Simulation summary

## the reaction CoI2* → CoI* + I* on Co/Si-terminated CoSi(100)
rev-vdW-DF2 results
remark: this method missed its lab check
activation barrier from the adsorbed reactant: 0.71 eV

## silicon–gold neutral-atom pair in isolation, lowest electronic state found, relative to the separate atoms
scalar-relativistic LDA results
remark: not checked against measurements
interaction energy (2 Å apart): -3.731 eV

## gaseous WO2(OH)(OtBu), name: (tert-butoxo)(hydroxo)dioxotungsten
binary-encounter-Bethe (BEB) theory on Hartree-Fock orbitals with an ωB97M-V threshold results
remark: not checked against measurements; Hartree-Fock's electronic state may differ from DFT's
total electron-impact ionization cross section at 12 eV: 0.197 Å²
total electron-impact ionization cross section at 15 eV: 1.04 Å²
total electron-impact ionization cross section at 20 eV: 4.61 Å²
total electron-impact ionization cross section at 30 eV: 10.8 Å²
total electron-impact ionization cross section at 50 eV: 16.8 Å²
total electron-impact ionization cross section at 70 eV: 18.7 Å²

## clean Ru(0001), reaction NiCp2 → Ni(C5H5)* + C5H5* (NiCp2 = bis(cyclopentadienyl)nickel), 1.01 nm² cell, gas at 10 Pa
transition-state theory on rev-vdW-DF2//r²SCAN+rVV10 results
remark: this method missed its lab check on sticking probabilities; a higher saddle may lie on the way; crowded by its periodic images; the adsorbed molecule has a nearly broken bond; with estimated vibrations
log10 of the rate constant of the reaction from the adsorbed state in s⁻¹ (250 °C): 9.6

## LiRh₃ (Imm2, #44), r2SCAN structure, axes a < c < b
r²SCAN+SOC results
mean Fermi velocity: 5.66 ×10⁵ m/s

## wurtzite GaN, Ga vacancy next to a Mn dopant on a Ga site, net spin 3 μB at charge -2 and 4 μB at charge -3
HSE06 results
transition level above valence band (-2/-3): 2.32 eV
transition level below conduction band (-2/-3): 0.89 eV

## low-density non-crystalline InGaZnO₄ (mass density 5.53 g/cm³), O atom (bonded to 2 In and 2 Ga; 2.59 Å from the defect) at an O vacancy holding two H (charge 0; as two H on metals; the missing O was bonded to 2 In and 1 Zn; nearest metals In at 2.0 Å, Zn at 2.1 Å, In at 2.1 Å, Zn at 3.6 Å and Zn at 3.6 Å)
LAK on r²SCAN geometries results
remark: such values missed their lab check; a learned potential made the glass
quadrupole coupling C_Q of ¹⁷O: -2.55 MHz

## Hf(NMe2)4 adsorbed on bare monoclinic HfO2(001), coverage 0.95 per nm², intact
RPA@PBEsol//r²SCAN+rVV10 results
remark: not checked against measurements; partly dissociated, with a bond stretched by over 18%; the clean slab may have lower forms
adsorption energy (negative if bound): -4.91 eV